First-principles data

1. trigonal TiHfTaSe6 [P3m1], neutral V_Se (site 3 of 6), 36-atom cell: r2SCAN+D3(BJ) mean outward displacement of first-shell atoms from the defect site 0.281 Å, maximum displacement of a host atom from its unrelaxed position 0.296 Å
2. orthorhombic Y3Rh [Pnma]: DFT (PBEsol) E_f -0.50 eV per atom
3. (110) orthorhombic PtAuAg2 surface [Pmm2], 9.2 Å film: HSE06 hybrid DFT (remark: doubtful: it includes the strain energy of another functional's geometry) surface energy γ 0.94 J/m2
4. Be2CuGaS4 [I-42m]: r2SCAN meta-GGA cell volume per atom 16.6 Å³/atom
5. tetragonal W2FeB2 [P4/mbm], Cu_Fe, 1 in 6: r2SCAN+rVV10 electronic DOS in a window of about ±0.4 eV centered on the Fermi energy 0.410 states/eV per atom, spin polarization near the Fermi level -3.68 %, net spin magnetic moment per cell 10.81 μB, largest local spin magnetic moment μ_spin 2.106 μB
6. tetragonal Fe5Co4Ni [P4/m]: PBEsol+DMFT largest lasting magnetic moment of any d shell in the paramagnetic regime 2.298 μB, highest instantaneous on-site magnetic moment of the d electrons 2.605 μB
7. orthorhombic Pd2Al [Pnma], Sb_Pd (site 2 of 2), 1 in 16: r2SCAN meta-GGA electronic DOS in a window of about ±0.4 eV centered on the Fermi energy 0.256 states/eV per atom
8. (010) monoclinic CoNiCu4 surface [Cm], 4.9 Å film: DFT-LDA total magnetic moment per atom 0.33 μ_B/atom
9. tetragonal Y2CdGe2 [P4/mbm]: optPBE-vdW electronic DOS in a window of about ±0.4 eV centered on the Fermi energy 0.319 states/eV per atom
10. Nb8RhCo2Sb4 [I-42m], neutral Sb vacancy, 30-atom cell, from the pure elements: r2SCAN meta-GGA E_f 2.19 eV
11. monoclinic Co4Pd2PtMn2 [C2/m]: SevenNet-l3i5 (machine-learned potential) Debye temperature from elastic wave velocities 316.1 K
12. CoCuIn2 [P6/mmm], neutral Cu-on-In antisite (next to 6 Co), 36-atom cell: r2SCAN+rVV10 electronic DOS in a window of about ±0.4 eV centered on the Fermi energy 0.346 states/eV per atom, spin polarization near the Fermi level -22.60 %, largest local spin magnetic moment μ_spin 1.724 μB
13. K2P3 [Fddd], neutral K interstitial, 40-atom cell, P-rich: BEEF-vdW (remark: doubtful: it includes the strain energy of another functional's geometry) E_f 2.58 eV
14. (010) monoclinic K2PbSSe surface [P2_1/m], 4.3 Å film: PET-OMat-S (machine-learned potential) surface energy γ 0.15 J/m2
15. orthorhombic WSSe [Pmma], atomically thin sheet, 1 layer: r2SCAN+D3(BJ) average electron effective mass 0.35 m_e
16. orthorhombic MgCdS2 [Pna2_1]: r2SCAN meta-GGA cell volume per atom 24.0 Å³/atom